Compound	Symmetry	System	Functional	Result
shandite Rh3Sn2S2	R-3m	(01-12) surface, ending in S over 2 Rh	DFT-r2SCAN	work function 5.11 eV
Cu2CdGeSe2S2	C2	In on Cd's site	DD-RSH-CAM	transition level above valence band (+1/0) 1.62 eV; transition level below conduction band (+1/0) 0.01 eV